First-principles data

LaMgPtIn₃ (No. 63) by r²SCAN -> formation energy from the elements -0.7 eV atom⁻¹
Ba₃CoO₄ (No. 15) by r2SCAN+U -> formation energy from the elements -2.5 eV atom⁻¹